1. SrAg2Te2 (P-3m1), (11-20) surface, 9.3 Å film: vdW-DF-C09 ionization energy 4.4 eV
2. ordered InTe0.4Se0.2S0.4(11-20) surface (R-3m), film thickness 8.3 Å: PBEsol work function 4.3 eV